Computed values

At the r2SCAN+rVV10 level, the reaction Ge-S + H2S → Ge-SH + H-S of one molecule with one Ge-S bond in amorphous phase of GeS<sub>2</sub> (at the TS for cleavage of one typical Ge–S bond (length 2.26 Å, Ge–S–Ge angle 82°, Ge center bound to 4 S, departing S to 2 Ge)) (remark: a learned potential made the glass) shows a q<sub>Bader</sub>(attacked Ge) of 1.37 e, a net Bader charge on the departing S of -0.82 e, a q<sub>Bader</sub>(S of the molecule) of -0.14 e and a net Bader charge on the transferring H of 0.16 e.